Relaxed structures from a DFT study of Zn on Ga's site next to a vacancy of Sb in GaSb (F-43m)

They can include metastable forms and reference structures, such as a clean host or a free molecule. Learned potentials proposed many of the starting structures, and made any amorphous part.

A periodic cell (Ga127Sb127Zn, charge +2), relaxed in DD-r2SCAN (6.5% exact exchange):
255
Lattice="-12.2437 12.2437 12.2437 12.2437 -12.2437 12.2437 12.2437 12.2437 -12.2437" pbc="T T T"
Sb 10.712 10.713 -10.697
Ga 9.176 9.177 -9.171
Sb 16.834 7.65 -7.644
Sb 10.717 7.655 -7.648
Sb 7.654 10.718 -7.648
Sb 7.649 16.834 -7.644
Ga 9.189 6.129 -6.115
Ga 15.299 6.124 -6.119
Ga 6.128 9.19 -6.115
Ga 12.244 9.185 -6.117
Ga 9.184 12.245 -6.117
Ga 6.123 15.299 -6.119
Sb 10.716 4.595 -4.588
Sb 16.827 4.595 -4.588
Sb 7.662 7.663 -4.59
Sb 13.772 7.653 -4.59
Sb 4.595 10.717 -4.588
Sb 10.716 10.716 -4.59
Sb 7.652 13.773 -4.59
Sb 4.594 16.827 -4.588
Ga 15.3 3.063 -3.059
Ga 6.126 6.126 -3.081
Ga 12.245 6.125 -3.058
Ga 18.361 6.122 -3.063
Ga 9.189 9.19 -3.058
Ga 6.125 12.245 -3.058
Ga 3.062 15.3 -3.059
Ga 6.122 18.361 -3.063
Ga 9.191 3.074 -3.047
Ga 3.074 9.192 -3.047
Zn 3.347 3.347 -2.774
Sb 10.716 1.534 -1.526
Sb 16.827 1.534 -1.527
Sb 7.64 4.591 -1.531
Sb 13.771 4.593 -1.529
Sb 4.59 7.64 -1.531
Sb 10.709 7.65 -1.53
Sb 1.533 10.717 -1.526
Sb 7.65 10.71 -1.53
Sb 13.772 10.709 -1.539
Sb 4.592 13.772 -1.529
Sb 10.709 13.773 -1.539
Sb 1.533 16.827 -1.527
Ga 9.189 0.007 0.007
Ga 15.299 0.002 0.002
Ga 21.394 -0.021 0.036
Ga 6.126 3.041 0.005
Ga 12.245 3.063 0.004
Ga 18.361 3.058 0.001
Ga 3.04 6.126 0.005
Ga 9.177 6.119 -0.002
Ga 15.311 6.116 -0.006
Ga 0.006 9.19 0.007
Ga 6.119 9.177 -0.002
Ga 12.245 9.18 -0.009
Ga 3.063 12.245 0.004
Ga 9.18 12.246 -0.009
Ga 0.002 15.299 0.002
Ga 6.115 15.312 -0.006
Ga 3.058 18.361 0.001
Ga -0.022 21.395 0.036
Ga 3.092 0.022 0.053
Ga 0.022 3.093 0.053
Sb 10.717 -1.527 1.533
Sb 16.833 -1.523 1.528
Sb 7.662 1.532 1.541
Sb 13.772 1.531 1.531
Sb 19.885 1.54 1.546
Sb 4.59 4.591 1.519
Sb 10.709 4.592 1.529
Sb 16.834 4.59 1.531
Sb 13.767 7.642 1.52
Sb 1.531 7.663 1.541
Sb 7.65 7.651 1.529
Sb -1.527 10.718 1.533
Sb 4.591 10.71 1.529
Sb 10.707 10.707 1.523
Sb 1.531 13.773 1.531
Sb 7.641 13.768 1.52
Sb -1.523 16.834 1.528
Sb 4.589 16.835 1.531
Sb 1.539 19.885 1.546
Sb 4.599 -1.542 1.553
Sb 1.533 1.534 1.555
Sb -1.543 4.6 1.553
Ga 15.33 9.151 3.029
Ga 9.15 15.33 3.029
Ga 3.061 -3.063 3.076
Ga 9.176 -3.049 3.055
Ga 15.305 -3.046 3.059
Ga 0 0.001 3.077
Ga 6.128 0.007 3.068
Ga 12.244 0.004 3.064
Ga 18.36 -0.005 3.07
Ga -3.063 3.062 3.076
Ga 3.074 3.074 3.07
Ga 9.189 3.063 3.068
Ga 15.306 3.055 3.059
Ga 0.006 6.129 3.068
Ga 6.119 6.119 3.056
Ga 12.245 6.113 3.059
Ga -3.05 9.177 3.055
Ga 3.063 9.19 3.068
Ga 9.18 9.18 3.059
Ga 0.004 12.245 3.064
Ga 6.112 12.246 3.059
Ga -3.047 15.305 3.059
Ga 3.054 15.307 3.059
Ga -0.005 18.36 3.07
Sb 10.712 -4.575 4.591
Sb 16.843 -4.57 4.58
Sb 1.532 -1.53 4.599
Sb 7.654 -1.527 4.596
Sb 13.776 -1.523 4.592
Sb -1.531 1.533 4.599
Sb 4.595 1.534 4.595
Sb 10.716 1.531 4.595
Sb 16.833 1.531 4.595
Sb 1.533 4.595 4.595
Sb 7.65 4.592 4.588
Sb 13.772 4.583 4.588
Sb 10.707 7.644 4.586
Sb 16.84 7.64 4.59
Sb -1.527 7.655 4.596
Sb 4.591 7.65 4.588
Sb -4.576 10.713 4.591
Sb 1.531 10.716 4.595
Sb 7.644 10.707 4.586
Sb 13.734 10.681 4.559
Sb 10.68 13.734 4.559
Sb -1.524 13.776 4.592
Sb 4.582 13.773 4.588
Sb -4.57 16.844 4.58
Sb 1.53 16.834 4.595
Sb 7.64 16.841 4.59
Ga 9.151 -6.086 6.101
Ga 15.336 -6.07 6.144
Ga 6.116 -3.052 6.118
Ga 12.244 -3.045 6.123
Ga 3.063 0.005 6.122
Ga 9.184 0.004 6.123
Ga 15.307 0 6.127
Ga 0.004 3.064 6.122
Ga 6.125 3.063 6.124
Ga 12.246 3.055 6.125
Ga -3.053 6.117 6.118
Ga 3.063 6.126 6.124
Ga 9.18 6.113 6.124
Ga 15.315 6.097 6.111
Ga 12.255 9.128 6.134
Ga -6.087 9.151 6.101
Ga 0.004 9.185 6.123
Ga 6.112 9.18 6.124
Ga -3.045 12.244 6.123
Ga 3.055 12.247 6.125
Ga 9.127 12.255 6.134
Ga -6.07 15.336 6.144
Ga -0.001 15.308 6.127
Ga 6.096 15.315 6.111
Sb 7.641 7.642 7.646
Sb 10.68 10.681 7.613
Sb 10.678 -7.599 7.71
Sb 7.641 -4.576 7.662
Sb 13.777 -4.567 7.656
Sb 4.59 -1.527 7.653
Sb 10.713 -1.523 7.655
Sb 1.533 1.533 7.651
Sb 7.652 1.532 7.651
Sb 13.776 1.529 7.655
Sb -1.528 4.59 7.653
Sb 4.592 4.593 7.651
Sb 10.709 4.583 7.651
Sb -4.576 7.642 7.662
Sb 13.775 7.611 7.654
Sb 1.531 7.653 7.651
Sb -7.599 10.678 7.71
Sb -1.524 10.714 7.655
Sb 4.582 10.709 7.651
Sb -4.568 13.778 7.656
Sb 1.529 13.777 7.655
Sb 7.61 13.776 7.654
Ga 12.265 -6.07 9.215
Ga 3.063 -3.063 9.177
Ga 9.18 -3.046 9.184
Ga 0.003 0.003 9.177
Ga 6.123 0.002 9.178
Ga 12.248 0 9.186
Ga -3.064 3.063 9.177
Ga 3.062 3.063 9.179
Ga 9.18 3.055 9.185
Ga 0.002 6.124 9.178
Ga 6.115 6.116 9.19
Ga 12.232 6.097 9.194
Ga 15.294 9.132 9.173
Ga -3.047 9.181 9.184
Ga 3.054 9.181 9.185
Ga 9.15 9.151 9.209
Ga -0.001 12.248 9.186
Ga 6.096 12.233 9.194
Ga -6.07 12.266 9.215
Ga 9.132 15.295 9.173
Ga 11.935 11.936 9.515
Sb 7.647 -7.644 10.722
Sb 13.736 -7.645 10.721
Sb 4.59 -4.591 10.712
Sb 10.701 -4.57 10.722
Sb 7.649 -1.523 10.712
Sb 4.594 1.534 10.706
Sb 10.716 1.531 10.712
Sb -4.592 4.591 10.712
Sb 1.533 4.595 10.706
Sb 7.652 4.59 10.713
Sb -7.644 7.647 10.722
Sb -1.523 7.65 10.713
Sb 10.711 7.64 10.719
Sb 4.589 7.653 10.713
Sb -4.57 10.702 10.722
Sb 1.53 10.717 10.713
Sb 7.64 10.712 10.719
Sb -7.645 13.737 10.721
Sb 10.678 -10.656 10.767
Sb -10.656 10.678 10.767
Ga 9.189 -6.118 12.247
Ga 6.131 -3.068 12.234
Ga 3.071 -0.011 12.219
Ga 9.191 -0.005 12.239
Ga -0.012 3.072 12.219
Ga 6.122 3.058 12.24
Ga -3.069 6.132 12.234
Ga 3.058 6.122 12.24
Ga -6.119 9.19 12.247
Ga -0.005 9.192 12.239
Ga 9.175 6.112 12.254
Ga 6.112 9.175 12.254
Sb 1.532 1.532 13.733
Sb 7.654 -4.591 13.774
Sb 4.596 -1.532 13.762
Sb 7.667 1.54 13.764
Sb -1.533 4.597 13.762
Sb 4.599 4.6 13.769
Sb -4.592 7.655 13.774
Sb 1.539 7.668 13.764
Sb 7.652 7.652 13.777
Ga 0.011 0.012 15.25
Ga 6.131 -6.132 15.297
Ga 6.157 -0.021 15.273
Ga 3.05 3.051 15.254
Ga -6.132 6.132 15.297
Ga 6.125 6.125 15.312
Ga -0.022 6.158 15.273
Sb 4.644 1.588 16.8
Sb 1.587 4.645 16.801
Ga 3.392 -0.308 18.058
Ga -0.309 3.393 18.058
Sb 4.598 4.599 19.859

A periodic cell (Ga127Sb127Zn), relaxed in DD-r2SCAN (6.5% exact exchange):
255
Lattice="-12.2437 12.2437 12.2437 12.2437 -12.2437 12.2437 12.2437 12.2437 -12.2437" pbc="T T T"
Sb 10.716 10.72 -10.715
Ga 9.188 9.191 -9.182
Sb 16.824 7.661 -7.654
Sb 10.713 7.656 -7.65
Sb 7.649 10.712 -7.65
Sb 10.707 13.778 -7.649
Ga 15.305 6.122 -6.122
Ga 12.239 9.191 -6.119
Ga 9.176 12.246 -6.118
Ga 6.131 15.305 -6.106
Sb 10.713 4.594 -4.588
Sb 16.824 4.59 -4.582
Sb 7.647 7.647 -4.596
Sb 13.767 7.651 -4.592
Sb 10.704 10.714 -4.585
Sb 7.666 13.774 -4.565
Ga 9.188 3.061 -3.052
Ga 15.298 3.059 -3.051
Ga 6.114 6.114 -3.07
Ga 12.239 6.125 -3.052
Ga 18.368 6.116 -3.063
Ga 9.165 9.181 -3.062
Ga 6.099 12.243 -3.073
Ga 12.207 12.276 -3.059
Ga 6.122 18.362 -3.057
Sb 13.726 10.688 -1.556
Sb 10.716 1.528 -1.524
Sb 7.649 4.593 -1.531
Sb 13.768 4.592 -1.522
Sb 19.892 4.587 -1.527
Sb 4.58 7.64 -1.535
Sb 16.838 7.645 -1.526
Sb 10.704 7.659 -1.529
Sb 1.529 10.713 -1.53
Sb 7.606 10.695 -1.549
Sb 4.581 13.777 -1.533
Sb 7.648 16.826 -1.52
Sb 4.588 19.895 -1.535
Ga 6.12 3.06 -0.003
Ga 12.241 3.059 0.011
Ga 18.362 3.059 0.003
Ga 3.053 6.111 -0.004
Ga 9.176 6.125 0.003
Ga 15.3 6.121 0.008
Ga 0.005 9.177 0.001
Ga 6.099 9.17 0
Ga 12.207 9.184 0.033
Ga 3.056 12.244 0.001
Ga 9.138 12.207 -0.036
Ga 6.117 15.293 0.009
Ga 3.057 18.368 -0.005
Sb 1.537 1.532 1.528
Sb 7.65 1.53 1.529
Sb 13.781 1.528 1.532
Sb 19.894 1.528 1.531
Sb -1.529 4.586 1.532
Sb 4.599 4.599 1.53
Sb 10.707 4.594 1.535
Sb 16.835 4.593 1.535
Sb 1.531 7.645 1.533
Sb 7.666 7.678 1.53
Sb 13.773 7.661 1.53
Sb -1.52 10.707 1.536
Sb 4.581 10.711 1.534
Sb 10.735 10.796 1.52
Sb 1.526 13.776 1.532
Sb 7.658 13.774 1.531
Sb -1.523 16.843 1.528
Sb 4.582 16.835 1.527
Sb 1.53 19.902 1.527
Ga 3.054 -3.052 3.059
Ga -0.002 0.011 3.06
Ga 6.118 0.002 3.059
Ga 12.242 -0.006 3.054
Ga 18.364 -0.004 3.06
Ga 3.065 3.067 3.061
Ga 9.175 3.062 3.065
Ga 15.309 3.06 3.068
Ga 21.418 3.065 3.063
Ga 0.004 6.113 3.064
Ga 6.131 6.137 3.062
Ga 12.241 6.128 3.058
Ga -3.043 9.174 3.073
Ga 3.056 9.178 3.068
Ga 9.208 9.228 3.054
Ga 15.247 9.225 3.083
Ga 0.006 12.233 3.077
Ga 6.116 12.252 3.05
Ga -3.045 15.314 3.07
Ga 3.057 15.307 3.063
Ga 9.143 15.339 3.096
Ga 0.003 18.374 3.062
Ga 6.105 18.373 3.058
Sb 10.699 -4.589 4.59
Sb 1.524 -1.522 4.592
Sb 7.649 -1.528 4.587
Sb 13.771 -1.538 4.581
Sb 4.591 1.535 4.593
Sb 10.715 1.532 4.586
Sb 16.843 1.53 4.599
Sb -4.595 4.598 4.6
Sb 1.533 4.587 4.599
Sb 7.648 4.6 4.598
Sb 13.776 4.599 4.587
Sb -1.521 7.635 4.607
Sb 4.587 7.649 4.6
Sb 10.723 7.682 4.575
Sb -4.573 10.7 4.6
Sb 1.524 10.685 4.62
Sb 7.648 10.723 4.582
Sb -1.523 13.771 4.6
Sb 4.582 13.77 4.592
Sb 1.526 16.838 4.594
Sb 7.61 16.853 4.609
Ga 12.264 9.313 5.994
Ga 9.174 -6.122 6.122
Ga 6.125 -3.064 6.117
Ga 12.243 -3.069 6.115
Ga 18.358 -3.071 6.114
Ga 3.056 0.007 6.121
Ga 9.188 -0.005 6.115
Ga 15.297 -0.005 6.112
Ga -0.003 3.057 6.129
Ga 6.109 3.068 6.135
Ga 12.248 3.064 6.114
Ga -3.054 6.112 6.141
Ga 3.057 6.117 6.14
Ga 9.19 6.141 6.112
Ga 15.3 6.14 6.117
Ga -6.125 9.185 6.126
Ga 6.122 9.186 6.118
Ga -3.05 12.236 6.133
Ga 3.057 12.238 6.125
Ga 9.212 12.252 6.073
Ga -6.116 15.283 6.117
Ga 0.003 15.305 6.131
Ga 6.105 15.302 6.13
Ga -3.063 18.362 6.119
Ga 0.007 9.134 6.172
Sb 4.594 -1.526 7.646
Sb 10.718 -1.531 7.647
Sb 16.824 -1.536 7.64
Sb 7.666 1.541 7.645
Sb 13.775 1.532 7.645
Sb 10.723 4.606 7.635
Sb 16.831 4.6 7.649
Sb 7.652 7.656 7.648
Sb 13.765 7.729 7.578
Sb 10.724 10.732 7.624
Sb 7.669 13.774 7.626
Sb 10.699 -7.654 7.655
Sb 7.65 -4.589 7.655
Sb 13.773 -4.591 7.653
Sb 1.529 1.529 7.661
Sb -1.521 4.575 7.682
Sb 4.572 4.585 7.682
Sb -4.592 7.648 7.657
Sb 1.521 7.578 7.729
Sb -1.523 10.698 7.667
Sb 4.588 10.708 7.652
Sb -4.58 13.771 7.66
Sb 1.53 13.77 7.659
Ga 12.251 6.171 9.135
Ga 12.243 -6.129 9.175
Ga 3.08 -3.076 9.168
Ga 9.195 -3.068 9.177
Ga 15.301 -3.062 9.182
Ga 6.152 -0.017 9.165
Ga 12.249 0 9.177
Ga -3.036 3.054 9.229
Ga 3.004 3.083 9.225
Ga 9.201 3.073 9.175
Ga 15.3 3.068 9.178
Ga 6.119 6.126 9.185
Ga -3.053 9.163 9.194
Ga 3.06 9.171 9.185
Ga 9.191 9.194 9.163
Ga -6.129 12.238 9.169
Ga 0.003 12.237 9.193
Ga 6.133 12.242 9.166
Ga 9.177 15.302 9.182
Ga 0.02 5.994 9.313
Sb 13.771 -7.663 10.706
Sb 10.719 -4.597 10.713
Sb 7.675 -1.531 10.714
Sb 10.724 1.536 10.707
Sb 4.638 1.58 10.689
Sb 7.671 4.599 10.7
Sb 13.768 4.62 10.685
Sb -1.52 7.624 10.733
Sb 4.572 7.634 10.716
Sb 10.72 7.667 10.699
Sb -4.594 10.704 10.708
Sb 1.532 10.703 10.719
Sb 7.65 10.707 10.705
Sb -7.652 13.773 10.706
Sb 4.598 13.771 10.707
Sb 10.71 13.769 10.707
Sb -1.509 1.52 10.797
Sb 1.46 4.372 10.949
Ga 3.324 -0.254 11.99
Ga 12.242 -9.19 12.238
Ga 9.188 -6.129 12.239
Ga 6.152 -3.079 12.227
Ga 9.205 0.002 12.246
Ga 12.25 3.076 12.233
Ga 3.041 6.078 12.233
Ga 9.194 6.133 12.237
Ga -6.11 9.166 12.243
Ga 6.115 9.169 12.238
Ga 12.247 9.193 12.238
Ga -9.177 12.24 12.238
Ga -3.065 12.238 12.241
Ga 3.067 12.237 12.241
Ga 9.178 12.24 12.239
Ga 6.167 3.087 12.267
Ga -3.031 6.073 12.253
Ga 0.008 9.166 12.256
Ga 0.075 2.594 12.722
Sb 4.601 4.593 13.746
Sb 7.666 -4.599 13.785
Sb 4.638 -1.555 13.824
Sb 7.682 1.533 13.777
Sb -1.503 4.522 13.799
Sb -4.575 7.626 13.775
Sb 1.531 7.627 13.779
Sb 7.664 7.66 13.771
Sb -7.646 10.707 13.771
Sb -1.533 10.707 13.769
Sb 4.592 10.706 13.773
Ga 0.075 0.478 14.838
Ga 6.109 -6.109 15.312
Ga 6.167 0.023 15.331
Ga -0.023 6.114 15.311
Ga 6.128 6.117 15.283
Ga -3.067 9.181 15.303
Ga 3.06 9.167 15.299
Zn 3.3 3.304 15.548
Sb 1.46 -1.295 16.616
Sb 4.572 -4.562 16.829
Sb 4.601 1.502 16.837
Sb -1.503 1.555 16.766
Sb 1.49 4.592 16.836
Sb 7.651 4.589 16.833
Sb 4.59 7.636 16.828
Ga 3.041 -0.011 18.322
Ga -0.023 3.067 18.358
Ga 3.038 6.112 18.356
Sb 4.572 -1.528 19.878
Sb 1.531 1.535 19.871
Sb 4.59 4.584 19.88
Ga 3.06 -3.059 21.415
Ga 0.008 0.012 21.41
Ga 3.06 3.055 21.411
Sb 1.532 -1.525 22.947

A periodic cell (Ga127Sb127Zn, charge +2), relaxed in r2SCAN:
255
Lattice="-12.2643 12.2643 12.2643 12.2643 -12.2643 12.2643 12.2643 12.2643 -12.2643" pbc="T T T"
Sb 10.73 10.731 -10.715
Ga 9.192 9.192 -9.186
Sb 10.735 7.667 -7.661
Sb 16.862 7.663 -7.657
Sb 7.667 10.736 -7.661
Sb 7.662 16.863 -7.657
Ga 9.205 6.139 -6.125
Ga 15.324 6.134 -6.13
Ga 6.138 9.205 -6.125
Ga 12.265 9.201 -6.127
Ga 9.2 12.266 -6.127
Ga 6.133 15.325 -6.13
Sb 10.734 4.603 -4.596
Sb 16.855 4.603 -4.596
Sb 7.675 7.675 -4.597
Sb 13.796 7.666 -4.598
Sb 4.602 10.735 -4.596
Sb 10.734 10.734 -4.598
Sb 7.665 13.796 -4.598
Sb 4.602 16.856 -4.596
Ga 9.207 3.08 -3.052
Ga 15.325 3.068 -3.064
Ga 6.136 6.136 -3.086
Ga 12.265 6.136 -3.064
Ga 18.392 6.132 -3.069
Ga 3.079 9.207 -3.052
Ga 9.204 9.205 -3.063
Ga 6.135 12.266 -3.064
Ga 3.067 15.326 -3.064
Ga 6.132 18.392 -3.069
Zn 3.353 3.354 -2.778
Sb 10.734 1.536 -1.529
Sb 16.855 1.536 -1.529
Sb 7.653 4.599 -1.533
Sb 13.795 4.6 -1.532
Sb 4.598 7.653 -1.533
Sb 10.727 7.663 -1.532
Sb 1.536 10.735 -1.529
Sb 7.662 10.728 -1.533
Sb 13.795 10.727 -1.542
Sb 4.6 13.795 -1.532
Sb 10.727 13.796 -1.542
Sb 1.536 16.856 -1.529
Ga 9.205 0.007 0.007
Ga 15.325 0.002 0.002
Ga 21.431 -0.021 0.035
Ga 6.136 3.046 0.004
Ga 12.265 3.068 0.004
Ga 18.392 3.063 0
Ga 3.045 6.136 0.004
Ga 9.192 6.13 -0.002
Ga 15.337 6.126 -0.006
Ga 0.006 9.205 0.007
Ga 6.129 9.193 -0.002
Ga 12.266 9.196 -0.009
Ga 3.068 12.266 0.004
Ga 9.195 12.266 -0.009
Ga 0.002 15.325 0.002
Ga 6.126 15.338 -0.006
Ga 3.063 18.392 0
Ga -0.022 21.432 0.035
Ga 3.097 0.022 0.052
Ga 0.022 3.098 0.052
Sb 10.735 -1.529 1.535
Sb 16.862 -1.525 1.531
Sb 7.675 1.535 1.543
Sb 13.796 1.534 1.534
Sb 19.918 1.542 1.549
Sb 4.598 4.599 1.521
Sb 10.727 4.6 1.531
Sb 16.862 4.597 1.534
Sb 1.534 7.675 1.543
Sb 7.663 7.664 1.532
Sb 13.791 7.655 1.523
Sb -1.53 10.736 1.536
Sb 4.599 10.728 1.531
Sb 10.724 10.725 1.525
Sb 1.533 13.796 1.534
Sb 7.654 13.791 1.523
Sb -1.526 16.863 1.531
Sb 4.597 16.863 1.534
Sb 1.542 19.919 1.549
Sb 4.607 -1.544 1.555
Sb 1.536 1.537 1.558
Sb -1.545 4.608 1.555
Ga 15.355 9.167 3.035
Ga 9.166 15.356 3.035
Ga 3.066 -3.068 3.081
Ga 9.192 -3.054 3.06
Ga 15.331 -3.052 3.065
Ga 0 0.001 3.082
Ga 6.138 0.007 3.073
Ga 12.265 0.004 3.069
Ga 18.391 -0.005 3.075
Ga -3.068 3.067 3.081
Ga 3.079 3.08 3.075
Ga 9.204 3.069 3.073
Ga 15.332 3.06 3.064
Ga 0.006 6.139 3.073
Ga 6.129 6.13 3.061
Ga 12.265 6.123 3.064
Ga -3.055 9.192 3.06
Ga 3.068 9.205 3.073
Ga 9.195 9.195 3.064
Ga 0.004 12.266 3.069
Ga 6.123 12.266 3.064
Ga -3.052 15.331 3.065
Ga 3.059 15.333 3.064
Ga -0.005 18.392 3.075
Sb 10.73 -4.583 4.599
Sb 16.871 -4.578 4.588
Sb 1.535 -1.533 4.607
Sb 7.667 -1.529 4.604
Sb 13.799 -1.526 4.6
Sb -1.533 1.535 4.607
Sb 4.602 1.536 4.603
Sb 10.734 1.534 4.602
Sb 16.862 1.534 4.603
Sb 1.536 4.603 4.603
Sb 7.663 4.6 4.596
Sb 13.795 4.59 4.595
Sb -1.53 7.667 4.604
Sb 4.599 7.663 4.596
Sb 10.724 7.657 4.593
Sb 16.868 7.653 4.598
Sb -4.584 10.731 4.599
Sb 1.534 10.734 4.602
Sb 7.656 10.725 4.593
Sb 13.757 10.699 4.567
Sb -1.526 13.8 4.6
Sb 4.59 13.796 4.595
Sb 10.699 13.757 4.567
Sb -4.578 16.872 4.588
Sb 1.533 16.863 4.603
Sb 7.652 16.869 4.598
Ga 9.167 -6.097 6.111
Ga 6.126 -3.057 6.128
Ga 12.264 -3.05 6.133
Ga 3.069 0.005 6.132
Ga 9.2 0.004 6.134
Ga 15.333 0 6.137
Ga 0.004 3.069 6.132
Ga 6.135 3.068 6.134
Ga 12.267 3.061 6.136
Ga -3.058 6.127 6.128
Ga 3.068 6.136 6.134
Ga 9.195 6.123 6.134
Ga 15.341 6.107 6.121
Ga 12.275 9.143 6.144
Ga -6.098 9.167 6.111
Ga 0.004 9.201 6.134
Ga 6.123 9.196 6.134
Ga -3.051 12.265 6.133
Ga 3.06 12.268 6.136
Ga 9.143 12.276 6.144
Ga -0.001 15.333 6.137
Ga 6.107 15.341 6.121
Ga 15.361 -6.081 6.155
Ga -6.081 15.362 6.155
Sb 10.699 10.699 7.625
Sb 10.696 -7.612 7.723
Sb 7.654 -4.584 7.675
Sb 13.8 -4.575 7.669
Sb 4.598 -1.53 7.666
Sb 10.731 -1.526 7.668
Sb 1.535 1.536 7.664
Sb 7.665 1.534 7.664
Sb 13.8 1.532 7.668
Sb -1.53 4.598 7.666
Sb 4.6 4.6 7.663
Sb 10.727 4.59 7.664
Sb 13.799 7.624 7.667
Sb -4.584 7.655 7.675
Sb 1.534 7.666 7.664
Sb 7.654 7.655 7.659
Sb -7.613 10.697 7.723
Sb -1.526 10.732 7.668
Sb 4.59 10.727 7.664
Sb -4.576 13.801 7.669
Sb 1.531 13.8 7.668
Sb 7.623 13.799 7.667
Ga 12.286 -6.081 9.23
Ga 3.068 -3.068 9.192
Ga 9.196 -3.052 9.199
Ga 0.003 0.003 9.193
Ga 6.133 0.002 9.193
Ga 12.268 0 9.202
Ga -3.069 3.068 9.192
Ga 3.067 3.068 9.194
Ga 9.195 3.06 9.201
Ga 0.002 6.134 9.193
Ga 6.125 6.126 9.206
Ga 12.253 6.107 9.209
Ga 15.32 9.148 9.189
Ga -3.052 9.197 9.199
Ga 3.059 9.196 9.201
Ga 9.166 9.167 9.224
Ga -6.081 12.287 9.23
Ga -0.001 12.269 9.202
Ga 6.107 12.253 9.209
Ga 9.147 15.321 9.189
Ga 11.96 11.961 9.526
Sb 7.66 -7.656 10.74
Sb 13.761 -7.659 10.738
Sb 4.598 -4.599 10.73
Sb 10.719 -4.578 10.74
Sb 7.662 -1.525 10.731
Sb 4.602 1.536 10.724
Sb 10.734 1.534 10.731
Sb -4.599 4.599 10.73
Sb 1.536 4.603 10.724
Sb 7.665 4.597 10.731
Sb -7.657 7.66 10.74
Sb -1.526 7.663 10.731
Sb 4.597 7.666 10.731
Sb 10.729 7.653 10.737
Sb -4.578 10.72 10.74
Sb 1.533 10.735 10.731
Sb 7.652 10.73 10.737
Sb -7.66 13.762 10.738
Sb 10.696 -10.674 10.785
Sb -10.675 10.697 10.784
Ga 3.076 -0.011 12.24
Ga -0.012 3.077 12.24
Ga 9.204 -6.129 12.268
Ga 6.141 -3.074 12.255
Ga 9.206 -0.005 12.26
Ga 6.132 3.063 12.26
Ga -3.074 6.142 12.255
Ga 3.063 6.132 12.26
Ga 9.19 6.123 12.274
Ga -6.129 9.205 12.268
Ga -0.005 9.207 12.26
Ga 6.122 9.191 12.274
Sb 7.667 -4.599 13.798
Sb 4.604 -1.535 13.785
Sb 1.534 1.535 13.756
Sb 7.68 1.542 13.787
Sb -1.535 4.605 13.785
Sb 4.607 4.608 13.793
Sb -4.6 7.668 13.798
Sb 1.542 7.681 13.787
Sb 7.665 7.665 13.8
Ga 6.141 -6.142 15.323
Ga 0.011 0.011 15.276
Ga 6.167 -0.021 15.3
Ga 3.056 3.056 15.28
Ga -6.142 6.142 15.323
Ga 6.135 6.136 15.337
Ga -0.022 6.167 15.3
Sb 4.651 1.59 16.829
Sb 1.59 4.652 16.829
Ga 3.393 -0.304 18.093
Ga -0.304 3.393 18.093
Sb 4.605 4.605 19.894
